gas-phase dissociative ionization e⁻ + AlCl(SMe) → AlCl + SMe⁺ (rearranged) + 2 e⁻ by r2SCAN-D4//ωB97X-D3(BJ) (remark: not checked against measurements) → E<sub>th</sub> (thermochemical, 0 K) 10.02 eV
GaN(0001) with Cl:Ga(top) = 3:4, reaction Ga* + Cl* + H2O(g) → Ga(OH)* + HCl(g) at a top Ga atom (originally bonded to 3 N and 2 Cl), 1.05 nm² cell by ωB97M-V//r2SCAN+rVV10 (remark: not checked against measurements; the polar slab has an unscreened field) → ΔE of ligand uptake 0.16 eV
Si<sub>0.5</sub>Ge<sub>0.5</sub>(100)-p(2×2) (clean, asymmetric-dimer model), surface Si atom (bonded to Si and 2 Ge, and to N of the adsorbate; 0.5 Å below the adsorbate-free surface's top heavy atom) beside intact adsorbed trisilylamine, coverage 0.82 per nm² by HSE06 ΔSCF on r2SCAN+rVV10 geometries (remark: its lab check passed, but had no case like this; one random arrangement of the alloy; at best metastable, as a reacted form is lower) → binding energy E<sub>b</sub> of the silicon 2p3/2 level with respect to the vacuum level of the surface without adsorbates (calibrated to one measured line) 105.02 eV, Si 2p3/2 relative binding energy (substrate line set to zero) 0.80 eV
β-Si<sub>3</sub>N<sub>4</sub>, (Ge<sub>Si</sub> + Hf<sub>Si</sub>) complex, net spin 0 μB at charge 0 and 1 μB at charge -1 by DD-r2SCAN (remark: one charge is never the lowest (negative U); the pair isn't bound at some charges) → total mass-weighted distortion ΔQ (0/-1) 2.40 amu^½ Å, ΔR<sub>max</sub> between charge states 0 and -1 0.14 Å
luzonite Ga<sub>3</sub>AlAs<sub>4</sub> (space group No. 215), vanadium at the Al position, an ordered alloy by DFT-r2SCAN → N<sub>unpaired</sub> (q = 0) 2, N<sub>unpaired</sub> (q = -1) 3, m<sub>loc</sub>(V), q = 0, PAW-sphere projection 1.94 μ_B, m<sub>loc</sub>(V), q = -1, PAW-sphere projection 2.37 μ_B
LiF(100), ligand transfer F* + SiH4 → H* + SiH3F, which hands H to a top Li atom (originally bonded to 5 F), 1.18 nm² cell by r2SCAN+rVV10 (remark: not checked against measurements) → reactant adsorption energy before reaction (negative means binding) -0.23 eV, energy change of reaction at infinite separation of reactants and products, using the lowest-energy form of the surface found 1.51 eV
the product complex of the gas-phase protolysis RhF6 + (CH3)3CNH2 → Rh((CH3)3CNH)F5 + HF, quartet by ωB97X-D3(BJ) → r(Rh–F) of the scissile bond 3.59 Å, Mayer bond order of the reaction's scissile Rh–F bond 0.00, r(H–N) of the scissile bond 2.72 Å, Mayer bond order of the reaction's scissile H–N bond 0.00, Rh-N bond distance (bond that forms during the reaction) 2.03 Å, Mayer bond order of the new Rh–N bond made by the reaction 0.63
amorphous SiO2 with 4.1 OH per nm², band of the torsion of CH3 bonded to C (mixed with the Hf-N stretch of N bonded to two C and Hf; one mode per cell) at the reacting site after the step (O)2Hf(NEtMe)2* + H2O → (O)2Hf(NEtMe)(OH)* + HNEtMe (earlier: Hf(NEtMe)4 binds at O-H and loses NEtMe as HNEtMe, then the grafted group loses NEtMe as HNEtMe to another O-H), 1.5 nm² cell by rev-vdW-DF2 (remark: such values missed their lab check in r2SCAN+rVV10; one small patch, and a learned potential made the glass; the product may have lower forms) → harm. freq. 293 cm⁻¹
beta-Ga<sub>2</sub>O<sub>3</sub>, point defect As<sub>Ga</sub>, on the Ga site with 6 O neighbours at a mean 2.00 Å, net spin 1 μB at charge +1 and 0 μB at charge 0, in a metastable form at charge +1 by DFT-r2SCAN (remark: one charge is never the lowest (negative U); the host also self-traps holes; such barriers missed their lab check, and real ones can be far lower) → classical hole trapping barrier from configuration-coordinate potential energy curves, defect charge 0 before capture 0.14 eV, hole capture barrier from Marcus theory (initial charge state 0) 0.12 eV
zircon-type ZrSiO<sub>4</sub>, point defect H<sub>i</sub>, charge 0, spin 1/2, about C1 symmetry, nucleus: O with 1 Si at 1.61 Å and 2 Zr at 2.19 Å, 2.19 Å from the atom with the most spin by r2SCAN on HSE06 geometries (remark: this charge is never the stable one) → net unpaired spin inside the atomic Voronoi polyhedron 0.040 electrons
C (space group No. 227), point defect Pd<sub>C</sub>, net spin 3 μB at charge -1 and 2 μB at charge -2 by DFT-HSE06 (remark: such barriers missed their lab check, and real ones can be far lower) → classical electron-capture energy barrier from the crossing of the configuration-coordinate curves, initial charge -1 0.00 eV, Marcus barrier for electron capture in charge state -1 0.00 eV
GaAs, point defect Ag<sub>i</sub>, charge +1, atom: Ga with 4 As at 2.40 to 2.54 Å and 1 Ag at 2.62 Å, 2.6 Å from the defect by r2SCAN ΔSCF (remark: such values missed their lab check, which had only other elements; one k-point can split like atoms by about 0.3 eV) → Ga 2p XPS chemical shift relative to the defect-free host 0.41 eV, initial-state component of the gallium 2p XPS chemical shift, referenced to the defect-free host 0.46 eV, final-state relaxation contribution to the Ga 2p BE shift from the perfect-lattice value -0.05 eV
a-InGaZnO (In:Ga:Zn = 2:1:2), O atom (of a hydroxyl; neighbours Zn at 2.03 Å (which has 4 O), In at 2.15 Å (6 O), In at 2.29 Å (6 O); H at 1.011 Å; 1.01 Å from the defect) at interstitial H (charge +1; as a hydroxyl; nearest metals In at 2.6 Å, Zn at 2.7 Å, In at 2.7 Å, Ga at 2.7 Å and In at 3.0 Å) by r2SCAN with a full core hole (remark: such values missed their lab check; a learned potential made the glass) → O K-edge onset energy relative to that of the same atom in the defect-free cell 2.01 eV, O K-edge XANES centroid shift (same atom, with defect minus without) 1.04 eV
4H-SiC(0001) surface with 1 ML OH (one per outermost Si atom), ordered monolayer of the aminosilane C15H35NOSi (O-H* + R-SiMe2(NMe2) → O-SiMe2R* + HNMe2, R = 11-hydroxyundecyl) by BEEF-vdW on rev-vdW-DF2 geometries (remark: not checked against measurements; on the hexagonally stacked one of this polytype's two terraces; a small difference, which magnifies errors; at one density or more, the reference surface relaxed to a lower form) → ΔE per added molecule (2.04 → 2.44 molecules/nm², ΔE < 0 favorable) 0.4 eV
layered hexagonal (held flat) Al0.75Sc0.25N with Ca on 4.17% of the cation sites and Si on 4.17% of the cation sites, stress-free, one quasi-random Al32Sc12Si2Ca2N48 cell by DFT-PBEsol (remark: not checked against measurements) → a 3.426 Å, c-axis lattice constant 4.256 Å
SiH3N(CH3)2 adsorbed on Si/Ti-terminated Ti5Si3(0001) by rev-vdW-DF2 (remark: this method missed its lab check; the program warned about an electronic state) → surface binding energy of the adsorbate, E<sub>b</sub> (negative if bound) -3.05 eV, ΔE<sub>f</sub> [CH<sub>4</sub>(g)/NH<sub>3</sub>(g)/SiH<sub>4</sub>(g)/H<sub>2</sub>(g) reference] -1.43 eV